1. Na2Cd(SeO4)2·2H2O (space group P21/c): r2SCAN mean Bader charge on sodium atoms 0.91 e, mean Bader charge on cadmium atoms 1.44 e, mean Bader charge on hydrogen atoms 0.64 e, mean Bader charge on selenium atoms 2.96 e, mean Bader charge on oxygen atoms -1.17 e
2. VFeGaC (space group P-3m1): r2SCAN V 3d PDOS at E_F (states/eV/V atom) 0.88, Fe 3d PDOS at E_F (states/eV/Fe atom) 0.52, Ga 4s PDOS at E_F (states/eV/Ga atom) 0.013, Ga 4p PDOS at E_F (states/eV/Ga atom) 0.092, C 2p PDOS at E_F (states/eV/C atom) 0.057
3. Rb4NaMg3F12 (space group Im-3m): r2SCAN unscreened Drude plasma energy 0.87 eV, lowest plasmon frequency 0.70 eV, width of the transparent window on the high-energy side of the plasmon 10.50 eV, α_s (opaque sample) 95 %, VLT (10 nm film) 100 %, avg. Im ε_inter for λ from 800 to 2500 nm 0.29
4. C22H24Cd2N6O14 (space group P-1): r²SCAN+rVV10 electron effective mass m* (in-plane) 8.7 m_e, DOS effective mass m_d* of the conduction band 8.4 m_e, effective conduction band density of states (300 K) 6.1e+20 per cm³, energy difference between the first and second conduction bands 0.02 eV, hole effective mass 23 m_e, in-plane effective mass of holes 40 m_e